Calculated properties

| crystal | symmetry | system | theory | density of states N(E) averaged over approximately E_F ± 0.2 eV [states/eV per atom] |
|---|---|---|---|---|
| AgCuAl2 | Pmmm | (110) surface, 8.2 Å film | LDA | 0.338 |